{"compound": "hydroxylated monoclinic ZrO2(-111), with 4.5 bridging OH per nm²", "system": "surface Zr atom (bonded to 6 O, and to N of the adsorbate; 1.3 Å below the adsorbate-free surface's top heavy atom) beside intact adsorbed (3-aminopropyl)triethoxysilane, coverage 0.75 per nm²", "method": "r2SCAN on r2SCAN+rVV10 geometries", "remark": "a bond of the surface opens", "ground-state q_Bader(Zr) [e]": 2.66, "Q_Bader of Zr (final state, incl. core-hole charge) [e]": 2.69}